formula, symmetry, case, method, result
Nb2Mo, I4/mmm, "(001) surface, 9.7 Å film", PBEsol, surface energy σ 2.87 J/m2
La3CoGa3Sn2, P-62m, "(10-10) surface, 12.8 Å film", r2SCAN, surface energy σ 0.76 J/m2
AlMnTlF6, "P312, No. 149", "S replacing F (S_F), sublattice concentration 1/18", PBEsol, total spin magnetic moment of the cell 14 μ_B; largest local magnetic moment (spin contribution) 4.338 μ_B
In5N3As2, R-3m, -, HSE12s, calculated E_g 0.00 eV